Calculated properties

Formula  Symmetry  Method  Remark  Result
cubic Ti2MnIr  Fm-3m, No. 225  DFT (r2SCAN)  metallic, and in good metals electrons carry most of the heat  B/G ratio 1.99; speed of longitudinal sound waves 6.09 km s⁻¹; v_t 3.34 km s⁻¹; average elastic wave velocity v_m 3.72 km s⁻¹; Θ_D 461 K; amorphous limit of the lattice thermal conductivity 1.2 W/mK
tetragonal LiCuIn2S4  I-4, No. 82  r2SCAN with spin–orbit coupling  -  r2SCAN+SOC band gap 1.12 eV